DFT results

[rev-vdW-DF2//r2SCAN+rVV10] Ge(111):H, one H on each top Ge atom, after substituting I for 4.8 H per nm², removal of one surface atom as GeI4(g), surface unit cell of 1.25 nm² (remark: not checked against measurements; an upper bound): E_rem, lowest value among the sites found, any ligands sourced from the surface = 4.54 eV
[rev-vdW-DF2//r2SCAN+rVV10] F-exchanged α-cristobalite SiO2(101) (initially 4.9 single silanols per nm², 3.7 OH per nm² replaced by F), removal of one surface atom as SiF4(g), surface unit cell of 1.63 nm² (remark: not checked against measurements; an upper bound): E_rem, lowest value among the sites found, any ligands sourced from the surface = 11.00 eV
[RPBE//r2SCAN+rVV10] monolayer MoS2, after replacing 5.7 S per nm² by O, removal of one surface atom as MoO3(g), 1.40 nm² cell (remark: not checked against measurements; an upper bound; its electronic state is in doubt): E_rem, lowest value among the sites found, any ligands sourced from the surface = 9.70 eV
[HSE06//r2SCAN+rVV10] Si0.5Ge0.5(100)-(2×1), with one H on each dimer atom, after adsorbing 4.9 HF per nm², removal of one surface atom as GeF4(g), surface unit cell of 1.23 nm² (remark: not checked against measurements; a rebuilt layer, which a real surface needn't reach; an upper bound; one random arrangement of the alloy): E_rem, lowest value among the sites found, any ligands sourced from the surface = 4.55 eV
[rev-vdW-DF2//r2SCAN+rVV10] otherwise bare (10-10) surface of β-Si3N4 with 6.0 Cl adatoms per nm², removal of one surface atom as SiCl4(g), surface unit cell of 1.32 nm² (remark: not checked against measurements; a rebuilt layer, which a real surface needn't reach; an upper bound): E_rem, lowest value among the sites found, any ligands sourced from the surface = 5.82 eV
[rev-vdW-DF2//r2SCAN+rVV10] I-adsorbed Ag(111) (θ = 3.5 I/nm², initially adsorbate-free surface), removal of one surface atom as Ag(g), surface unit cell of 0.86 nm² (remark: not checked against measurements; an upper bound): E_rem, lowest value among the sites found, any ligands sourced from the surface = 3.13 eV
[HSE06//r2SCAN+rVV10] diamond(100) slab with H surface coverage of 4.0 atoms per square nanometre, built from the bare (2×1) surface with symmetric dimers, removal of one surface atom as CH(g), surface unit cell of 1.01 nm² (remark: not checked against measurements; an upper bound; r2SCAN+rVV10's magnetism here may be an artefact): E_rem, lowest value among the sites found, any ligands sourced from the surface = 10.65 eV
[RPBE//r2SCAN+rVV10] H-adsorbed Cu(100) (θ = 11.8 H/nm², initially adsorbate-free surface), removal of one surface atom as CuH(g), surface unit cell of 1.01 nm² (remark: not checked against measurements; an upper bound): E_rem, lowest value among the sites found, any ligands sourced from the surface = 2.79 eV
[rev-vdW-DF2//r2SCAN+rVV10] initially bare MgO(100), after replacing 11.4 O per nm² by 2 F each, removal of one surface atom as MgF2(g), 1.41 nm² cell (remark: not checked against measurements; a rebuilt layer, which a real surface needn't reach; an upper bound; the slab may be too thin): E_rem, lowest value among the sites found, any ligands sourced from the surface = 5.16 eV
[RPBE//r2SCAN+rVV10] Si(100)-(2×1) surface with every dimer terminated by one H per atom, loaded with 2.5 HF/nm², removal of one surface atom as SiF2(g), surface unit cell of 1.18 nm² (remark: not checked against measurements; a rebuilt layer, which a real surface needn't reach; an upper bound): E_rem, lowest value among the sites found, any ligands sourced from the surface = 1.19 eV
[RPBE//r2SCAN+rVV10] initially bare Pd(110), after adsorbing 7.0 Cl per nm², removal of one surface atom as PdCl2(g), 0.86 nm² cell (remark: not checked against measurements; an upper bound; its electronic state is in doubt; r2SCAN+rVV10's magnetism here may be an artefact): E_rem, lowest value among the sites found, any ligands sourced from the surface = 2.08 eV
[RPBE//r2SCAN+rVV10] initially unpassivated AlN(10-10) with hydrogen adsorbed to an areal density of 8.6 atoms/nm², removal of one surface atom as NH3(g), surface unit cell of 0.93 nm² (remark: not checked against measurements; an upper bound): E_rem, lowest value among the sites found, any ligands sourced from the surface = 4.85 eV